DFT results

compound; case; theory; remark; ΔE_diss(0 K) [eV]
gas-phase dissociation ZnH(NMe2) → ZnH + NMe2; -; PBE0-D3(BJ)//ωB97X-D3(BJ); not checked against measurements; 2.79
gas-phase dissociation c-Si5H10 → H9Si5 (SMILES [SiH]1[SiH2][SiH2][SiH2][SiH2]1) + H; parent molecule: cyclopentasilane; PBE0-D3(BJ)//ωB97X-D3(BJ); not checked against measurements; 3.45